| crystal | symmetry | functional | mean density of states in a window of roughly ±0.4 eV centred on EF [states/eV per atom] | spin polarisation of the electronic states near the Fermi level [%] | max. atomic spin moment ms [μ_B] |
|---|---|---|---|---|---|
| Cr1 N4 Ti3 | Pm-3m | WC | 0.419 | -1.03 | 2.151 |